Computed values

HSE gives AgRu3Ti8 (P4/mmm, #123) a lowest zone-center optical phonon frequency (negative if imaginary) of 55.73 cm⁻¹.